{"formula": "LiH6I", "sg": "Immm", "xc": "r2SCAN+rVV10", "electron mass within layers [m_e]": 0.83, "electron density of states mass [m_e]": 4.1, "effective density of conduction states at 300 K [per cm³]": 2.1e+20, "distance to the next conduction band [eV]": 0.54, "hole mass [m_e]": 2.0, "hole mass within layers [m_e]": 1.4}